Calculated properties

We ran ωB97X-D3(BJ) on gaseous Sn(SMe)4 (name: tetrakis(methanethiolato)tin) and found that its Hirshfeld charge on the Sn atom is 0.39 e and its Hirshfeld charge on each methanethiolato ligand is -0.10 e.
When the reaction GaH(g) → GaH* (adsorption of a growth species) on clean GaN(0001)-(2×2) surface with Ga adatoms (1.05 nm² cell) is calculated with ωB97M-V//r²SCAN+rVV10 (remark: not checked against measurements), the adsorption energy (negative if bound) is -2.58 eV.
We ran DFT-HSE06 on a Se–vacancy defect pair (SeSi–VSi) in Si-I (charge -1, spin 1/2, about Cs symmetry, nucleus: Si with 4 Si at 2.36 Å, 4.08 Å from the atom with the most spin, mean of 2 alike) (remark: sensitive to the k-mesh) and found that its net spin on the atom (in its Voronoi cell) is 0.016 electrons, its net s spin on the atom (in its PAW sphere) is 0.002 electrons, its net p spin on the atom (in its PAW sphere) is 0.006 electrons and its net d spin on the atom (in its PAW sphere) is 0.001 electrons.
We ran r²SCAN+rVV10 on antipolar orthorhombic (Pbca) HfO2 with Gd on 12.5% of the cation sites, Ti on 6.25% of the cation sites and compensating vacancies on 3.12% of the O sites (stress-free, one quasi-random Hf26Gd4Ti2O62 cell) and found that its mean Bader charge of Gd is 2.21 e, its mean Bader charge of Hf is 2.72 e, its mean Bader charge of Ti is 2.32 e and its mean Bader charge of O is -1.36 e.
When ZrGa in I4<sub>1</sub>/amd, tetragonal (r2SCAN structure) is calculated with LAK, the product ρλ of resistivity and mean free path (constant mean free path, along a) is 15.5 ×10⁻¹⁶ Ω m², the product ρλ of resistivity and mean free path (constant mean free path, along c) is 42.5 ×10⁻¹⁶ Ω m² and the product ρλ of resistivity and mean free path (constant mean free path, from the conductivity's mean over directions) is 19.6 ×10⁻¹⁶ Ω m².
We ran DFT-r2SCAN on Mg/Hf co-substituted GaN in the layered hexagonal phase, kept flat, with cation-site fractions of 25% and 25%, respectively (stress-free, one quasi-random Ga24Mg12Hf12N48 cell) (remark: not checked against measurements) and found that its energy relative to the wurtzite phase is 126.4 meV per formula unit.
We ran r²SCAN+rVV10 on tBuCOOH adsorbed on amorphous Si2N2O with 1.7 NH2, 3.4 OH and 3.4 NH per nm² (coverage 0.85 per nm², intact) (remark: one small patch, and a learned potential made the glass; the surface is metastable, as it has a lower form) and found that its shortest hydrogen bond (O-H···N, from the adsorbate's H to the acceptor) is 1.65 Å, its largest change in O-H bond length on adsorption is 0.060 Å and its largest change in C-O bond length on adsorption is -0.035 Å.
When the reaction SiH2N(CH3)2* → SiHN(CH3)2* + H* on Si-terminated C54-TiSi2(111) is calculated with RPBE//rev-vdW-DF2, the activation barrier from the adsorbed reactant is 0.77 eV.
We ran DFT-HSE06 on a substitutional P impurity at the O site (PO) in wurtzite ZnO in P6<sub>3</sub>mc, hexagonal (charge 0, spin 1/2, about C1 symmetry, nucleus: Zn with 3 O at 1.94 to 1.97 Å and 1 P at 2.27 Å, 2.27 Å from the atom with the most spin) (remark: the isotropic part lacks core polarization) and found that its isotropic ⁶⁷Zn hyperfine coupling a is 16.3 MHz and its axial ⁶⁷Zn hyperfine coupling b (A∥ = a + 2b) is 5.74 MHz.
We ran DFT-HSE06 on Zr on Al's site in α-Al2O3 in R-3c (charge +1) and found that its distance from Zr to O (the 3 nearest O) is 1.97 Å, its stretching force constant between Zr and O (the 3 nearest O) is 16.2 eV/Å², its distance from Zr to O (the 4th to 6th nearest O) is 2.14 Å and its stretching force constant between Zr and O (the 4th to 6th nearest O) is 5.2 eV/Å².
We ran a mean-field microkinetic model on r²SCAN+rVV10//rev-vdW-DF2 (worse than guessing on published processes) on thermal ALD of CoSi<sub>2</sub> on Si-terminated CoSi<sub>2</sub>(111) using CoCl<sub>2</sub> and then Si<sub>3</sub>H<sub>8</sub> (doses: 10 Pa for 2 s then 100 Pa for 10 s, with 5 s purges) (remark: this model missed its lab check; growth from the precursor alone may be false; some by-products' volatility is assumed; saturation is unsure, as dense layers rebuild the surface; self-limited growth; the amount may depend on the film's assumed reach) and found that its net Co growth per cycle (300 °C) is 26 atoms/nm² and its net Si growth per cycle (300 °C) is 51 atoms/nm².
We ran rev-vdW-DF2 on gaseous Sn(tBu)2(OAc)2 (from the crystal with space group P21/c, 4 formula units per primitive cell) and found that its dipole moment is 0.30 D, its mean Sn-O bond length is 2.161 Å and its mean Sn-C bond length is 2.220 Å.
When an In atom (bonded to 6 O at 2.09 to 2.24 Å) in amorphous oxide with a metal composition of In:Ga:Zn = 1:2:1 (defect-free, quenched sample 1) is calculated with LAK on r²SCAN geometries (remark: such values missed their lab check, which had only other elements; a learned potential made the glass), the quadrupole coupling C_Q of ¹¹⁵In is 65 MHz.
When a substitutional Ga atom in the top layer of W(110) is calculated with BEEF-vdW on rescaled rev-vdW-DF2 geometries (remark: the same calculation in rev-vdW-DF2 missed its lab check on pure metals), the substitution energy (Ga taken from gaseous GaH3 minus 3/2 H2, W returned to solid W) is -2.31 eV and the segregation energy (from the like site 4.4 Å deep, negative if this site is favored) is -1.77 eV.
We ran B2GP-PLYP-D3(BJ)//ωB97X-D3(BJ) on the gas-phase dissociative electron attachment e⁻ + BMe2(StBu) → BMe(StBu) + CH3⁻ (remark: not checked against measurements) and found that its thermochemical threshold energy at 0 K is 4.14 eV.
When AlN in the flat-layer P6_3/mmc-type hexagonal structure (planarity imposed), 25% of cation sites occupied by Sc (clamped to the wurtzite phase's (0001) plane at -1% biaxial strain, one quasi-random Al36Sc12N48 cell) is calculated with r²SCAN+rVV10, the volume per cation site is 19.86 Å³, the c/a ratio is 1.416 and the mean in-plane stress (positive if tensile) is -35.2 GPa.
When the Ni–Cu pair (neutral atoms, isolated) (lowest electronic state found, relative to the separate atoms) is calculated with scalar-relativistic PBE0 (remark: not checked against measurements), the interaction energy (2 Å apart) is -1.547 eV.
We ran DFT-r2SCAN on interstitial C at the Si core of the basal 90° Shockley partial in SiC in P63mc (4H polytype, Burgers vector 1/3⟨1-100⟩, line along ⟨11-20⟩, glide plane (0001), core structure: glide set, with the double-period reconstruction, one defect per 12.3 Å of line) (remark: not checked against measurements) and found that its transition level above the bulk valence band (+1/0, at the core) is 1.18 eV, its transition level above the bulk valence band (0/-1, at the core) is 1.86 eV, its transition level above the bulk valence band (-1/-2, at the core) is 2.23 eV, its transition level above the bulk valence band (+2/+1, in the bulk) is 0.63 eV, its transition level above the bulk valence band (+1/0, in the bulk) is 1.13 eV and its transition level above the bulk valence band (0/-1, in the bulk) is 2.22 eV.
When Cu on Nb's site in Nb in Im-3m is calculated with RPBE (remark: the same calculation in PBEsol missed its lab check), the isotropic principal value of the elastic dipole (positive if it expands the crystal) is -5.4 eV.
We ran DFT-r2SCAN on the tetragonal P42/nmc phase of HfO<sub>2</sub> in which yttrium replaces 6.25% of the cations, filling consecutive cation planes normal to the polar phase's b axis one at a time, and 1.56% of the oxygen atoms are removed for charge balance (stress-free, Hf30Y2O63 cell) (remark: the tetragonal cell is distorted, and is tetragonal only on average) and found that its shortest edge of the pseudocubic cell is 5.089 Å, its middle edge of the pseudocubic cell is 5.094 Å and its longest edge of the pseudocubic cell is 5.182 Å.
When an In atom (neighbours O at 2.10, 2.13, 2.15, 2.17 and 2.44 Å; nearest metal Zn at 2.90 Å; 2.28 Å from the defect) at an O vacancy (charge +2; the missing O was bonded to 4 In; nearest metals In at 2.3 Å, In at 2.4 Å, In at 2.5 Å, In at 2.6 Å and In at 3.6 Å) in amorphous In-Ga-Zn oxide (In:Ga:Zn = 3:1:1) is calculated with HSE06 ΔSCF on r²SCAN geometries (remark: not checked against measurements; a learned potential made the glass; without the cell's charged background, about 0.2 eV higher per unit of positive charge), the core-level In 3d binding-energy shift (relative to its element's mean in the defect-free film) is 0.88 eV.
We ran ωB97M-V//ωB97X-D3(BJ) on gaseous Ru(CO)4(NMe3) (name: tetracarbonyl(trimethylamine)ruthenium) (remark: not checked against measurements) and found that its vertical ionization energy is 7.54 eV, its adiabatic ionization energy is 6.53 eV, its adiabatic electron affinity (the anion is in loosely held pieces) is 0.85 eV and its anion vertical detachment energy (the anion is in loosely held pieces) is 2.42 eV.
When the Al–Ru pair (neutral atoms, isolated) (lowest electronic state found, relative to the separate atoms) is calculated with scalar-relativistic MP2 (remark: not checked against measurements), the interaction energy (2 Å apart) is -2.180 eV.
We ran r²SCAN+rVV10 on a surface Zr atom (bonded to 7 O, and to Cl of the adsorbate; 1.1 Å below the adsorbate-free surface's top heavy atom) beside reacted Si(nPr)Cl3 (split into C3H7Cl2Si (on O and Zr) and Cl (on Zr)) on monoclinic ZrO<sub>2</sub>(-111) hydroxylated to 4.5 bridged OH groups/nm² (coverage 0.75 per nm²) (remark: other products may be lower) and found that its shortest bond length Zr-O is 2.16 Å, its longest bond length Zr-O is 2.38 Å and its bond length Zr-Cl (to the adsorbate) is 2.68 Å.